| Crystal | Symmetry | Case | Functional | Remark | Result |
|---|---|---|---|---|---|
| BN | F-43m | B on N's site, charge -1, spin 1/2, about C3v symmetry, nucleus: N with 4 B at 1.56 Å, 5.04 Å from the atom with the most spin, mean of 3 alike | r²SCAN on HSE06 geometries | in a test radical the isotropic part was over 25% off the all-electron value | a_iso(¹⁴N) 1.09 MHz; nitrogen-14 anisotropic hyperfine parameter (A∥ − a)/2 0.26 MHz |
| 2H-AlN | - | strontium substitutional on aluminum (Sr_Al), charge +2, spin 3/2, about Cs symmetry, nucleus: N with 4 Al at 1.87 to 1.89 Å, 2.78 Å from the atom with the most spin | r²SCAN on HSE06 geometries | the ground state is unsure; in a test radical the isotropic part was over 25% off the all-electron value | a_iso(¹⁴N) 1.88 MHz; nitrogen-14 anisotropic hyperfine parameter (A∥ − a)/2 1.51 MHz |
| α-GaN | - | strontium substitutional on gallium (Sr_Ga), charge +1, spin 1, about Cs symmetry, nucleus: N with 3 Ga at 1.96 to 1.99 Å and 1 Sr at 2.34 Å, with the most spin, mean of 2 alike | DD-PBE0 on HSE06 geometries | - | a_iso(¹⁴N) 13.5 MHz; nitrogen-14 anisotropic hyperfine parameter (A∥ − a)/2 17.7 MHz; C_Q(¹⁴N) 3.64 MHz; N↑ − N↓ in the atom's Voronoi cell 0.747 electrons |